Simulation summary

According to r²SCAN, Ni₂Cu₃Au₂ (C2/m, #12) has a Ni-site μ_spin magnitude (incl. SOC) of 0.47 Bohr magnetons. According to r²SCAN, Co₇Pt₃ (C2/m, #12) has a Pt-site μ_spin magnitude (incl. SOC) of 0.36 Bohr magnetons and a total spin moment (SOC included) of 14.97 μB per formula unit.